Calculated properties

According to TASK, near-interface N_O in an a-HfO2/a-In3GaZn2O8 stack (at a depth of 2.6 Å in amorphous In3GaZn2O8 from interface 1) (remark: one site in one model; a metastable level in HSE06; the glass itself may hold the carrier; includes a wider rearrangement of the stack; the same calculation in HSE06 missed its lab check) has an E(+2/+1) − E_V, with E_V of amorphous In3GaZn2O8 of 0.84 eV and an E(+1/0) − E_V, with E_V of amorphous In3GaZn2O8 of 0.26 eV.